DFT results

With r²SCAN, we obtain for the complex formed by the H interstitial and a substitutional Ge impurity at the Si site (H(i)–Ge(Si)) in beta-trisilicon tetranitride (charge +1, C1 symmetry, local vibrational mode: the 4th highest of 4, mostly of atoms other than the defect's H, in a phonon gap) (remark: its lab check passed, but had no case like this) a H→D isotope shift of the defect's harmonic vibrational frequency of -14.4 cm⁻¹, a ν(H)/ν(D) (harmonic, H → D at the defect) of 1.019 and a Δω_harm (¹⁴N → ¹⁵N at an N site 1.07 Å from the defect H) of -17.5 cm⁻¹.
With r2SCAN+rVV10, we obtain for TiN(100) + 1.4 F/nm² (adsorbed on the bare surface) (A = 0.71 nm² per surface cell) a mean Bader charge before modification of surface Ti bonded to 1 F of the added atoms of 1.84 e, a q_Ti from Bader analysis, averaged over surface Ti with 1 bonded added F, after modification of 2.07 e, an average initial length of the Ti–N back bonds left unbroken by the modification, for surface Ti atoms that bond to 1 added F of 2.092 angstrom and an avg. Ti-N back bond length, modified surface, intact bonds, surface Ti with 1 added F of 2.161 angstrom.
With r2SCAN+rVV10, we obtain for the reaction SiCl4(g) → SiCl3* + Cl* (dissociative adsorption) at the two atoms of one dimer (bare Ge and bare Ge) on otherwise H-saturated Ge(001)(2×1) (lateral cell area of 2.56 nm²) a ZPE contribution to the surface reaction barrier E_a, referenced to the adsorbed reactant of -0.01 eV, a ZPE contribution to the saddle-point energy relative to the separated reactants of 0.00 eV, a ZPE(adsorbed state before reaction) − ZPE(separated reactants) of 0.01 eV and a zero-point vibrational contribution to the energy of reaction, with the separated reactants as the zero of energy and the product as the final state of 0.02 eV.
With r²SCAN, we obtain for an O atom (bonded to 2 Ga and 2 Zn; to 2 Ga and 1 Zn without the defect; 2.77 Å from the defect) at interstitial H (charge -1; as a hydroxyl; nearest metals Ga at 2.4 Å, Zn at 2.4 Å, Ga at 2.7 Å, Ga at 2.8 Å and Ga at 2.8 Å) in non-crystalline Ga-Zn oxide of metal composition Ga:Zn = 1:1 (remark: not checked against measurements; a learned potential made the glass; metals trap two of the electrons, and in HSE06 such forms are almost never as stable as charge +1; includes a lasting rearrangement of the glass; without the cell's charged background, about 0.2 eV higher per unit of positive charge; with the core hole its sign may differ) an initial-state contribution to the O 1s binding energy shift from the average over O atoms in the defect-free film of 0.17 eV and an initial-state O 1s core-level binding energy shift relative to the same atom in the defect-free structure of 0.07 eV.
Calculations on the gas-phase dissociation ZnMe(OSiH3) → Zn(OSiH3) + CH3 with ωB97M-V//ωB97X-D3(BJ) (remark: not checked against measurements) yield a bond dissociation energy (BDE) at 0 K of 3.32 eV.
With ωB97M-V/SMD//B3LYP-D4, we obtain for the aqueous cleavage of the Si-N bond of Si(OH)-NH at a corner of the cage Si4(NH)6, whose other corners bear H (a cluster model of silicon nitride) by water (model with 3 extra explicit waters, reacting directly in pure water without forming an adduct) (remark: this method missed its lab check) a G_rel of the reactant complex (RC) at 25 °C, with the infinitely separated reactants set to zero of 6.8 kJ/mol, a Gibbs energy of activation Δ‡G at 25 °C referenced to the separated reactants (Si–O bond making, Si–N bond breaking) of 57.5 kJ/mol and a product-complex free energy at 25 °C, referenced to the free reactants of -83.5 kJ/mol.
With r²SCAN, we obtain for oxygen vacancy with incorporated fluorine near the interface between amorphous HfO2 and the amorphous InGa3Zn2O8 beneath it (0.7 Å into the a-InGa3Zn2O8 from interface 2) (remark: one site in one model; a lower structure may be missing; not checked against measurements) a passivation reaction energy referenced to F2 molecules, with the Fermi level at mid-gap of amorphous InGa3Zn2O8 (negative = exothermic) of -3.50 eV and an energy change on passivation from HF, evolving 1/2 H2, with the Fermi level at midgap of amorphous InGa3Zn2O8 (exothermic < 0) of -0.69 eV.
Calculations on a substitutional La impurity at the C site (LaC) in 4H-carborundum (substitutional 2b site bonded to 4 Si, mean bond length at the site 1.88 Å, chemical-potential limit that minimises the formation energy, μ_La − μ_La(elemental) = -1.03 eV, μ_C − μ_C(elemental) = -0.01 eV) with r2SCAN with HSE06 band edges (remark: an unsure finite-size correction; not converged with the cell's size; not checked against measurements) yield a defect formation energy at the valence band maximum (q = +5) of 7.68 eV.
Calculations on the reaction Zr* + 4 F* + 2 Ga(NMe2)3(g) → ZrF2(NMe2)2(g) + 2 GaF(NMe2)2(g) at the added Zr atom (originally bonded to 6 F) on β-ZrF4(100) carrying one extra ZrF4 formula unit (A = 1.54 nm² per surface cell) with RPBE//r2SCAN+rVV10 (remark: r2SCAN+rVV10 missed its lab check on which materials etch) yield an overall reaction energy, normalized per atom removed of 0.45 eV.
With LAK on r2SCAN geometries, we obtain for an In atom (neighbours O at 2.07, 2.10, 2.11, 2.12 and 2.20 Å; nearest metal Ga at 3.11 Å; 5.01 Å from the defect) at an O vacancy (charge +1; the missing O was bonded to 3 In; nearest metals In at 1.7 Å, In at 2.2 Å, In at 2.3 Å, Ga at 3.1 Å and Zn at 3.4 Å) in amorphous In-Ga-Zn oxide (In:Ga:Zn = 2:3:1) (remark: not checked against measurements; a learned potential made the glass; the isotropic part lacks core polarization; this form is never the stable one in HSE06) an isotropic hyperfine interaction with the indium-115 nucleus of 121 MHz, a ¹¹⁵In hyperfine coupling tensor principal component (smallest in magnitude) of 116 MHz, an intermediate-magnitude principal value of the ¹¹⁵In hyperfine tensor of 117 MHz and an A_max(¹¹⁵In) (hyperfine principal value of largest magnitude) of 129 MHz.
With r2SCAN + T-matrix and Boltzmann transport, we obtain for a substitutional H impurity at the N site (HN) in boron nitride (#216) (defect charge +2, concentration 1e20 cm⁻³, carrier-phonon scattering not included) (remark: this method missed its lab check on dopants that give free carriers; the defect's scattering is probably a little low) a lattice thermal conductivity at room temperature with defect scattering from force-constant changes only of 377 W/m-K.
Calculations on the gas-phase dissociative electron attachment e⁻ + SbEtCl2 → SbCl2 + C2H5⁻ with B2GP-PLYP-D3(BJ)//ωB97X-D3(BJ) (remark: not checked against measurements) yield a thermodynamic threshold energy at 0 K of 2.71 eV.
With r2SCAN on r2SCAN+rVV10 geometries, we obtain for a surface Al atom (bonded to 3 O, and to C of the adsorbate; 0.4 Å above the adsorbate-free surface's top heavy atom) beside intact adsorbed hexafluorobutadiene on pristine α-Al2O3(0001) (surface coverage 0.73 nm⁻²) a Bader atomic charge q(Al) in the electronic ground state of 2.44 e and a Bader charge of Al with the core hole (hole charge included) of 2.80 e.
With r²SCAN, we obtain for an O atom (bonded to 2 In and 1 Ga; to 2 In and 2 Ga without the defect; 3.50 Å from the defect) at an O vacancy (charge +2; the missing O was bonded to 3 In; nearest metals In at 2.2 Å, In at 2.2 Å, In at 2.7 Å, In at 3.4 Å and In at 3.6 Å) in amorphous indium gallium zinc oxide with an atomic ratio of In:Ga:Zn = 3:1:1 (remark: such values missed their lab check; a learned potential made the glass; includes a lasting rearrangement of the glass) a ¹⁷O quadrupole coupling constant (C_Q) of 4.75 MHz and an asymmetry parameter of the nuclear quadrupole interaction of 0.59.
Calculations on dissociative ionization of gas-phase GeOBr2 by electron impact to give GeBr2⁺ + O + 2e⁻ with B2GP-PLYP-D3(BJ)//ωB97X-D3(BJ) (remark: not checked against measurements) yield a thermodynamic threshold energy at 0 K of 13.01 eV.
With ωB97M-V/C-PCM//B3LYP-D4, we obtain for the aqueous reaction in which H2O2 combined with HCl oxidizes the silicon–silicon bond of Si(SiH3)2(OH)-SiH3 (a molecular model of silicon) (3 extra explicit H2O, preassociated etchant at 1 mol/L, multistep oxidation) (remark: this method missed its lab check) a Gibbs free energy barrier at 25 °C (largest rise from the reactants or any preceding minimum) of 128.3 kJ/mol and a log10 of the pseudo-first-order Eyring rate constant per bond in s⁻¹ at 25 °C and 1 mol/L preassociated etchant of -9.7.
With harmonic transition-state theory on r2SCAN+rVV10//rev-vdW-DF2, we obtain for the step in which adsorbed CH2C(CH)C(CH2)O and adsorbed O react to give adsorbed CH2C(C)C(CH2)O and adsorbed OH on Ru(10-11) (remark: the same calculation in rev-vdW-DF2 missed its lab check on barriers) a 200 °C forward rate constant per site at unit coverages, log10(k/s⁻¹) of -3.0, a 300 °C forward rate constant per site at unit coverages, log10(k/s⁻¹) of -0.2, a 400 °C forward rate constant per site at unit coverages, log10(k/s⁻¹) of 1.8 and a log10 k_b (s⁻¹ per site, unit coverages) at 300 °C of 0.0.
With detailed balance with unit sticking on r2SCAN+rVV10//rev-vdW-DF2, we obtain for SiH2F2 adsorbed on the Mo (110) facet (remark: the same calculation in rev-vdW-DF2 missed its lab check on binding energies; some starts fell apart, so it may be short-lived) a log10(k_d/s⁻¹) for desorption at 200 °C of -9.1, a log10(k_d/s⁻¹) for desorption at 300 °C of -4.6 and a log10(k_d/s⁻¹) for desorption at 400 °C of -1.5.
With LAK + defect scattering theory, we obtain for off-center S on Mo's site in MoSi2 (I4/mmm) (remark: not checked against measurements; only the initial slope, as a whole at.% may add far less) a Δρ_0,avg/c in the dilute limit of 177 μΩ cm per at.%.
With RPBE//r2SCAN+rVV10, we obtain for the reaction 1/2 I2(g) → I(surface) on initially bare NiSi(010), in the setting Pnma, whose b is the shortest axis, after adsorbing 0.9 I per nm² (1.13 nm² cell) (remark: not checked against measurements; the starting surface has a lower form) a coverage-averaged reaction energy, 0 → this coverage of -1.26 eV.
Calculations on interstitial H in amorphous In-Zn-O with an In/Zn atomic ratio of 2/1 (q = +1, O–H group with O–In = 2.22, 2.25, 2.37 Å and H···O = 1.95 Å to the next O) with r²SCAN (remark: a learned potential made the glass; this method's wavenumbers just missed their lab check) yield a harmonic ν(O-H) of 3398 cm⁻¹, an O–H distance of 0.983 angstrom and a Bader net charge on hydrogen of 0.61 e.
With ωB97M(2)//PBE0-D3(BJ), we obtain for the gas-phase reaction MoO(NMe2)4 → Mo(O)H(NMe2)3 + MeN=CH2 (remark: not checked against measurements) a ΔrH(298 K) of 116.1 kJ/mol.
Calculations on gaseous AlH3(OMe2)⁺ (doublet, cation of: (dimethyl ether)trihydridoaluminium) with ωB97X-D3(BJ) yield a Hirshfeld partial charge on aluminum of 0.60 e, a lowest Hirshfeld charge on a terminal H atom bonded to the central Al of -0.10 e, a Hirshfeld charge of the most positive terminal H attached to the central Al of 0.01 e, a Hirshfeld charge on the dimethyl ether ligand of 0.49 e, a Hirshfeld ρ_s(Al) of 0.30 and a lowest integrated spin density of one terminal H on the central Al (Hirshfeld partitioning) of 0.00.
With r²SCAN, we obtain for an In atom (bonded to 5 O at 2.10 to 2.17 Å) in amorphous InGaZnO4 (a-InGaZnO4) (quenched structure 6, no defects) (remark: such values missed their lab check, which had only other elements; a learned potential made the glass; the sign means little, as η is near 1) a C_Q(¹¹⁵In) of -109 MHz and an asymmetry parameter of the nuclear quadrupole interaction of 0.98.
With r²SCAN, we obtain for an In atom (bonded to 6 O at 2.12 to 2.53 Å) in non-crystalline In-Zn oxide of metal composition In:Zn = 5:1 (quenched structure 1, no defects) (remark: such values missed their lab check, which had only other elements; a learned potential made the glass) a C_Q(¹¹⁵In) of 273 MHz and an asymmetry parameter of the nuclear quadrupole interaction of 0.26.
Calculations on the solute Mn on the (100) surface of Cu (Fm-3m) (unreconstructed, with the step along [011], on the vicinal (9 -1 1) surface with terraces 11.4 Å wide, one Mn per 7.6 Å of step, with Mn as an adatom on the terrace) with PBEsol yield an atomic magnetic moment of manganese of 4.2 μ_B.
With ωB97X-D3(BJ), we obtain for gaseous Zr(iPr)Cl3⁺ (doublet, cation of: trichloro(isopropyl)zirconium) a largest Cl–Zr–Cl bond angle of 111 degrees.
With HSE06-D3//r2SCAN+rVV10, we obtain for RuO4 on the fully Si–H terminated Si(111) surface (coverage 0.87 per nm², reacted: split into Ru (on Si), 2 × OH (with H from the surface, on Si) and 2 × O (on Si), 4 Ru-O bonds opened) (remark: not checked against measurements; other products may be lower) a reactive adsorption energy E_ads vs. gas-phase adsorbate (more negative = stronger binding) of -6.74 eV.
Calculations on SiHFI → SiHI + F (gas phase) with B2GP-PLYP-D3(BJ)//ωB97X-D3(BJ) (remark: not checked against measurements) yield a bond dissociation energy (BDE) at 0 K of 5.07 eV.
With r2SCAN with spin–orbit coupling + Boltzmann transport with a constant relaxation time, we obtain for A15 Mo3Ge (r2SCAN-relaxed structure) (remark: the same calculation in r2SCAN missed its lab check on Hall coefficients for a constant mean free path; the mean Hall coefficient's sign depends on the scattering that is assumed) a 295 K ordinary Hall coeff. (low field, − for electrons, + for holes) of 0.586 ×10⁻¹⁰ m³/C.
Calculations on dissociative ionization of gas-phase ClNO by electron impact to give NCl⁺ + O + 2e⁻ with r2SCAN-D4//ωB97X-D3(BJ) (remark: not checked against measurements) yield a thermodynamic threshold energy at 0 K of 16.38 eV.
With rev-vdW-DF2, we obtain for SiH2Cl(ads) → SiHCl(ads) + H(ads) on Si-terminated PtSi(011) (axes b < a < c) a transition-state Si–H bond length for the bond being broken of 2.02 angstrom, a ν‡ (magnitude of the imaginary frequency, fixed slab) of 29 cm⁻¹, a net atomic Bader charges summed over the adsorbate in the transition state of -0.10 e and a ZPE(TS) − ZPE(reactant state) of -0.05 eV.